DFT results

Ba3LuSnTaO9 in P3m1 was studied in DFT-HSE06, where its calculated lowest direct bandgap equals 5.57 eV, its calculated electronic band gap E_g with SOC included equals 5.36 eV, its D_calc equals 7.86 g cm⁻³ and its decomposition energy (negative if stable) equals 3 meV per atom.
Within r²SCAN+U, InCoBaO₄ in P2₁ is found to have a calculated lowest direct bandgap of 0.88 eV.
Within DFT-HSE06, Fe₂NiSiO₆ in P2₁/c is found to have a calculated lowest direct bandgap of 3.63 eV and a D_calc of 4.43 g cm⁻³.
WIrGaO₆ in P4₂nm was studied in r²SCANh, where its calculated lowest direct bandgap equals 1.73 eV, its calculated electronic band gap E_g with SOC included equals 1.49 eV, its D_calc equals 9.50 g cm⁻³ and its decomposition energy (negative if stable) equals 65 meV per atom.